{"formula": "Sn(SeO4)2", "sg": "C2/c", "xc": "r²SCAN+rVV10", "binding energy of chains [meV/Å]": 158}